Simulation summary

formula, symmetry, theory, remark, result
GaSnO3, P-31m, PET-OMat-S (machine-learned potential), -, C44 25.81 GPa; polycrystalline Poisson's ratio ν (Hill average) 0.314; polycrystalline longitudinal elastic wave velocity vl 5.388 km/s; transverse acoustic velocity vT in polycrystalline form 2.805 km/s; Debye temperature from elastic constants 376.4 K
AsPdS4V2, P-3m1, PET-MAD-S 1.6 (machine-learned potential), -, C44 14.52 GPa; polycrystalline Poisson's ratio ν (Hill average) 0.326; polycrystalline longitudinal elastic wave velocity vl 5.460 km/s; transverse acoustic velocity vT in polycrystalline form 2.774 km/s; Debye temperature from elastic constants 362.6 K
cubic antiperovskite lithium oxide bromide, -, GGA-PBEsol, -, C44 47.41 GPa; polycrystalline Poisson's ratio ν (Hill average) 0.204; polycrystalline longitudinal elastic wave velocity vl 5.768 km/s; transverse acoustic velocity vT in polycrystalline form 3.519 km/s; Debye temperature from elastic constants 502.5 K
C3CrSiTa, P3m1, PET-OMat-S (machine-learned potential), -, C44 47.09 GPa; polycrystalline Poisson's ratio ν (Hill average) 0.297; polycrystalline longitudinal elastic wave velocity vl 6.097 km/s; transverse acoustic velocity vT in polycrystalline form 3.277 km/s; Debye temperature from elastic constants 478.0 K
O3-NaO2Sc, -, PET-OMAD-S (machine-learned potential), -, C44 47.92 GPa; polycrystalline Poisson's ratio ν (Hill average) 0.218; polycrystalline longitudinal elastic wave velocity vl 7.507 km/s; transverse acoustic velocity vT in polycrystalline form 4.507 km/s; Debye temperature from elastic constants 655.5 K
Sc2In2AlN5, R-3m, PET-OMat-S+D3(BJ) (machine-learned potential), -, C44 103.1 GPa; polycrystalline Poisson's ratio ν (Hill average) 0.255; polycrystalline longitudinal elastic wave velocity vl 7.570 km/s; transverse acoustic velocity vT in polycrystalline form 4.342 km/s; Debye temperature from elastic constants 641.4 K
CuTi4Zr, P4/mmm, SevenNet-l3i5 (machine-learned potential), doubtful: it relaxed to a cell whose proportions differ from the given one's by over 8%, C44 28.25 GPa; polycrystalline Poisson's ratio ν (Hill average) 0.429; polycrystalline longitudinal elastic wave velocity vl 4.873 km/s; transverse acoustic velocity vT in polycrystalline form 1.719 km/s; Debye temperature from elastic constants 224.3 K
Tl2SnTe, I-42d, GGA-PBEsol, -, C44 15.09 GPa; polycrystalline Poisson's ratio ν (Hill average) 0.338; polycrystalline longitudinal elastic wave velocity vl 2.477 km/s; transverse acoustic velocity vT in polycrystalline form 1.225 km/s; Debye temperature from elastic constants 121.4 K
BaGa2Ge2La, P-3m1, PET-OMat-S (machine-learned potential), -, C44 44.70 GPa; polycrystalline Poisson's ratio ν (Hill average) 0.203; polycrystalline longitudinal elastic wave velocity vl 4.120 km/s; transverse acoustic velocity vT in polycrystalline form 2.515 km/s; Debye temperature from elastic constants 278.7 K
ZnTiN2 (zinc titanium nitride), I-42d, PET-OMat-S (machine-learned potential), -, C44 76.86 GPa; polycrystalline Poisson's ratio ν (Hill average) 0.334; polycrystalline longitudinal elastic wave velocity vl 6.910 km/s; transverse acoustic velocity vT in polycrystalline form 3.450 km/s; Debye temperature from elastic constants 499.3 K
F6LiNaSn, P312, PET-MAD-S 1.6 (machine-learned potential), -, C44 40.02 GPa; polycrystalline Poisson's ratio ν (Hill average) 0.274; polycrystalline longitudinal elastic wave velocity vl 4.835 km/s; transverse acoustic velocity vT in polycrystalline form 2.699 km/s; Debye temperature from elastic constants 390.6 K
Be2AgGaSe4, I-42m, MACE-MPA-0+D3(BJ) (machine-learned potential), -, C44 31.87 GPa; polycrystalline Poisson's ratio ν (Hill average) 0.331; polycrystalline longitudinal elastic wave velocity vl 4.403 km/s; transverse acoustic velocity vT in polycrystalline form 2.211 km/s; Debye temperature from elastic constants 269.9 K
CaZnSbH, R-3m, PET-MAD-S 1.6 (machine-learned potential), -, C44 30.98 GPa; polycrystalline Poisson's ratio ν (Hill average) 0.216; polycrystalline longitudinal elastic wave velocity vl 4.383 km/s; transverse acoustic velocity vT in polycrystalline form 2.637 km/s; Debye temperature from elastic constants 315.9 K
CdPb3Se3Te, R3m, MACE-MPA-0 (machine-learned potential), -, C44 21.19 GPa; polycrystalline Poisson's ratio ν (Hill average) 0.348; polycrystalline longitudinal elastic wave velocity vl 2.912 km/s; transverse acoustic velocity vT in polycrystalline form 1.405 km/s; Debye temperature from elastic constants 152.0 K
GeNbPd, I4mm, SevenNet-l3i5 (machine-learned potential), doubtful: it relaxed to a cell whose proportions differ from the given one's by over 8%, C44 46.64 GPa; polycrystalline Poisson's ratio ν (Hill average) 0.434; polycrystalline longitudinal elastic wave velocity vl 4.643 km/s; transverse acoustic velocity vT in polycrystalline form 1.581 km/s; Debye temperature from elastic constants 211.6 K
Ti3MoAl2, P-3m1, EAM (force field), -, C44 24.75 GPa; polycrystalline Poisson's ratio ν (Hill average) 0.365; polycrystalline longitudinal elastic wave velocity vl 5.611 km/s; transverse acoustic velocity vT in polycrystalline form 2.586 km/s; Debye temperature from elastic constants 333.0 K
AsBeNa, P-6m2, MACE-MPA-0 (machine-learned potential), -, C44 15.42 GPa; polycrystalline Poisson's ratio ν (Hill average) 0.223
ordered InP0.4As0.6, I-4m2, GFN1-xTB (tight binding), -, C44 22.15 GPa; polycrystalline Poisson's ratio ν (Hill average) 0.364; Vickers hardness (empirical model) 2.645 GPa; polycrystalline longitudinal elastic wave velocity vl 3.964 km/s; transverse acoustic velocity vT in polycrystalline form 1.834 km/s; Debye temperature from elastic constants 203.9 K
Mg4ZnS5, R3m, PET-MAD-S 1.6 (machine-learned potential), -, C44 19.02 GPa; polycrystalline Poisson's ratio ν (Hill average) 0.334; polycrystalline longitudinal elastic wave velocity vl 6.126 km/s; transverse acoustic velocity vT in polycrystalline form 3.059 km/s; Debye temperature from elastic constants 364.5 K
Al2AsBi3In2, P-4m2, PET-OMAD-S (machine-learned potential), -, C44 25.61 GPa; polycrystalline Poisson's ratio ν (Hill average) 0.316; polycrystalline longitudinal elastic wave velocity vl 3.241 km/s; transverse acoustic velocity vT in polycrystalline form 1.682 km/s; Debye temperature from elastic constants 176.3 K
Sc2PSe, P4/mmm, MACE-MPA-0 (machine-learned potential), -, C44 46.31 GPa; polycrystalline Poisson's ratio ν (Hill average) 0.218; polycrystalline longitudinal elastic wave velocity vl 6.393 km/s; transverse acoustic velocity vT in polycrystalline form 3.838 km/s; Debye temperature from elastic constants 471.0 K
C3Nb3W, R3m, GGA-PBEsol, -, C44 137.8 GPa; polycrystalline Poisson's ratio ν (Hill average) 0.278; polycrystalline longitudinal elastic wave velocity vl 7.086 km/s; transverse acoustic velocity vT in polycrystalline form 3.931 km/s; Debye temperature from elastic constants 571.2 K
CsRb2P, Fm-3m, HSE12s, -, C44 9.96 GPa; polycrystalline Poisson's ratio ν (Hill average) 0.312; polycrystalline longitudinal elastic wave velocity vl 2.568 km/s; transverse acoustic velocity vT in polycrystalline form 1.342 km/s; Debye temperature from elastic constants 133.8 K
AgF8Sr2Y, I4/mmm, PET-MAD-S 1.6+D3(BJ) (machine-learned potential), -, C44 34.13 GPa; polycrystalline Poisson's ratio ν (Hill average) 0.308; polycrystalline longitudinal elastic wave velocity vl 5.147 km/s; transverse acoustic velocity vT in polycrystalline form 2.711 km/s; Debye temperature from elastic constants 365.9 K
AuCaSbSr, F-43m, BEEF-vdW, -, C44 15.17 GPa; polycrystalline Poisson's ratio ν (Hill average) 0.260; polycrystalline longitudinal elastic wave velocity vl 3.246 km/s; transverse acoustic velocity vT in polycrystalline form 1.850 km/s; Debye temperature from elastic constants 197.7 K
AgIrLa2, R3m, PET-OMat-S (machine-learned potential), -, C44 23.55 GPa; polycrystalline Poisson's ratio ν (Hill average) 0.316; polycrystalline longitudinal elastic wave velocity vl 2.985 km/s; transverse acoustic velocity vT in polycrystalline form 1.549 km/s; Debye temperature from elastic constants 166.9 K
Ge2Sn3, R3m, GFN1-xTB (tight binding), -, C44 19.63 GPa; polycrystalline Poisson's ratio ν (Hill average) 0.435; Vickers hardness (empirical model) 1.284 GPa; polycrystalline longitudinal elastic wave velocity vl 3.626 km/s; transverse acoustic velocity vT in polycrystalline form 1.225 km/s; Debye temperature from elastic constants 134.4 K
RbKCaH4, I4mm, SevenNet-l3i5 (machine-learned potential), -, C44 13.38 GPa; polycrystalline Poisson's ratio ν (Hill average) 0.213; polycrystalline longitudinal elastic wave velocity vl 4.368 km/s; transverse acoustic velocity vT in polycrystalline form 2.637 km/s; Debye temperature from elastic constants 315.3 K
AgAsNa2Se4, I-4, GGA-PBEsol, -, C44 7.91 GPa
N2SiSr, I-42d, PET-MAD-S 1.6 (machine-learned potential), -, C44 92.36 GPa; polycrystalline Poisson's ratio ν (Hill average) 0.281; polycrystalline longitudinal elastic wave velocity vl 7.225 km/s; transverse acoustic velocity vT in polycrystalline form 3.990 km/s; Debye temperature from elastic constants 561.6 K
BeS4Zn3, I-42m, PET-OMAD-S (machine-learned potential), -, C44 53.59 GPa; polycrystalline Poisson's ratio ν (Hill average) 0.286; polycrystalline longitudinal elastic wave velocity vl 5.846 km/s; transverse acoustic velocity vT in polycrystalline form 3.201 km/s; Debye temperature from elastic constants 407.0 K
Nb7Pt, P4/mmm, GGA-PBEsol, -, C44 65.39 GPa; polycrystalline Poisson's ratio ν (Hill average) 0.343; polycrystalline longitudinal elastic wave velocity vl 5.383 km/s; transverse acoustic velocity vT in polycrystalline form 2.629 km/s; Debye temperature from elastic constants 340.9 K